Computed values

Calculations on monoclinic C5H5BrIN (space group P21/m) with rVV10 yield a conduction-band effective mass of 2.34 m_0.
Calculations on Ag2Zn2AlGaSe6 (space group P1) with r²SCAN+D4 yield a conduction-band effective mass of 0.13 m_0.
Calculations on triclinic C4H10Se (space group P1) (+1% biaxial strain parallel to (010)) with rVV10 (remark: doubtful) yield a conduction-band effective mass of 0.94 m_0.
Calculations on HfO2 (space group Pca21) (-0.75% uniaxial strain along [001]) with r2SCAN yield a conduction-band effective mass of 1.90 m_0.
Calculations on CdI2-type nickel(IV) oxide with r²SCAN+rVV10 yield a conduction-band effective mass of 0.76 m_0.
Calculations on h-BN (space group P63/mmc) (-4.5% biaxial strain in the (0001) plane) with MS2 yield a conduction-band effective mass of 0.53 m_0.
Calculations on C14H10N4O4 (space group P-1) (-2.4% uniaxial strain along [100], other dimensions held) with r2SCAN yield a conduction-band effective mass of 3.42 m_0.
Calculations on triclinic C16H22Br6F2N2Pb (space group P-1) with r²SCAN+D3(BJ) (remark: doubtful: two programs disagree under rVV10) yield a conduction-band effective mass of 2.52 m_0.
With PBEsol, we obtain for cubic Cs4MoS4 (space group P-43m) (remark: doubtful: the gap is so narrow that the bands may be inverted) a conduction-band effective mass of 1.20 m_0.
With r²SCAN+D3(BJ), we obtain for monoclinic C31H19N3 (space group Cc) (pressurized to 3 GPa) a conduction-band effective mass of 4.16 m_0.
With PBEsol, we obtain for rhombohedral Sr3Lu4O9 (space group R3) a conduction-band effective mass of 0.39 m_0.
Calculations on K3TaSeTe3 (space group R3m) with MVS yield a conduction-band effective mass of 1.03 m_0.
With HSE06+D3, we obtain for hexagonal lutetium triiodide (space group P63/m) (+1.8% [0001]/[11-20] shear strain) (remark: doubtful: the differences between the cells may be largely numerical noise or rounding) a conduction-band effective mass of 0.72 m_0.
Calculations on tetragonal Ag2InAsSe4 (space group I-4) with MS2 yield a conduction-band effective mass of 0.40 m_0.
Calculations on monoclinic C13H11Br2N2Sb (space group Cm) (-1% biaxial strain parallel to (001)) with r2SCAN (remark: doubtful: the cell may not be fully relaxed) yield a conduction-band effective mass of 3.47 m_0.
With mBJ, we obtain for monoclinic AgAl2S3I (space group Cm) a conduction-band effective mass of 0.35 m_0.
Calculations on trigonal GaScN2 (space group P-3m1) with LDA yield a conduction-band effective mass of 0.24 m_0.
With OFR2, we obtain for trigonal RbCrS2O8 (space group P-3) (remark: doubtful) a conduction-band effective mass of 7.37 m_0.
Calculations on beta-lutetium disilicate (pressurized to 3 GPa) with vdW-DF-cx yield a conduction-band effective mass of 0.46 m_0.
With HSE06, we obtain for triclinic Li2ZnBr2I2 (space group P1) (uniaxial ε_[010] = +2%, ε_⊥ = 0) a conduction-band effective mass of 0.39 m_0.
Calculations on orthorhombic ZnSnO2 (space group Imma) with r²SCAN+rVV10 yield a conduction-band effective mass of 0.27 m_0.
With HSE06+D3(BJ), we obtain for triclinic C11H17NO3 (space group P1) (uniaxial strain ε = +1.5% along [001]) (remark: doubtful) a conduction-band effective mass of 4.29 m_0.
Calculations on rhombohedral CdSnBr6 (space group R-3) with r2SCAN yield a conduction-band effective mass of 0.36 m_0.
With HSE12s, we obtain for YGaB2O6 (space group R-3) a conduction-band effective mass of 0.63 m_0.